compound & space group & system & functional & remark & result \\
\hline
monoclinic HfO$_{2}$ & - & zirconium replacing hafnium & DFT-r2SCAN & - & Bader charge of the Zr atom (defect charge 0) 2.69 e; Bader charge of the Zr atom (defect charge -1) 2.41 e; Bader charge of the Zr atom (defect charge -2) 2.23 e \\
anatase (TiO$_{2}$) & - & zirconium replacing titanium & DFT-r2SCAN & - & Bader charge of the Zr atom (defect charge 0) 2.68 e \\
tetragonal PbTiO3 & P4mm & Zr on Ti's site & DFT-r2SCAN & - & Bader charge of the Zr atom (defect charge 0) 2.61 e \\
clean (-111)-oriented slab of monoclinic ZrO$_{2}$ & - & top Zr atom (originally bonded to 6 O) carrying 2 hfac (the surface has 2 H on its O atoms), A = 1.33 nm² per surface cell & r2SCAN+rVV10 & a state may be metastable & Bader charge of the Zr atom 2.71 e; total Bader charge of the ligands -1.62 e; outward displacement of the Zr atom 0.01 Å; length of the Zr atom's shortest bond to the surface 2.06 Å; number of the Zr atom's remaining bonds to the surface 5 \\
zincblende BP & - & zirconium replacing boron & DFT-r2SCAN & - & Bader charge of the Zr atom (defect charge +1) 1.59 e; Bader charge of the Zr atom (defect charge 0) 1.55 e \\
β-ZrF4(100) & - & top Zr atom (originally bonded to 6 F) carrying 3 Me2amd (the surface has 3 F fewer; Me2amd = N,N'-dimethylacetamidinate), 1.54 nm² cell & r2SCAN+rVV10 & a state may be metastable & Bader charge of the Zr atom 2.58 e; total Bader charge of the ligands -1.44 e; outward displacement of the Zr atom 2.08 Å; length of the Zr atom's shortest bond to the surface 2.16 Å; number of the Zr atom's remaining bonds to the surface 2 \\
ZrF$_{4}$ in amorphous form & - & top Zr atom (originally bonded to 6 F) carrying 2 hfac (the surface has 2 F fewer), A = 1.39 nm² per surface cell & r2SCAN+rVV10 & crowded by its periodic images; one site of one small amorphous model & Bader charge of the Zr atom 2.89 e; total Bader charge of the ligands -1.27 e; outward displacement of the Zr atom -0.04 Å; length of the Zr atom's shortest bond to the surface 2.09 Å; number of the Zr atom's remaining bonds to the surface 5 \\
ordered Mg$_{0.125}$Zn$_{0.875}$Se & F-43m & zirconium replacing magnesium, ordered alloy & DFT-r2SCAN & - & Bader charge of the Zr atom (defect charge +2) 2.00 e; Bader charge of the Zr atom (defect charge +1) 1.74 e; Bader charge of the Zr atom (defect charge 0) 1.42 e \\
ferroelectric LiTaO$_{3}$ & - & zirconium replacing tantalum & DFT-r2SCAN & - & Bader charge of the Zr atom (defect charge +3) 2.65 e; Bader charge of the Zr atom (defect charge -1) 2.69 e \\